r2SCAN+rVV10 run on layered double perovskite Cs4CdSb2Cl12 finished: net magnetic moment μ = 0.00 μB/atom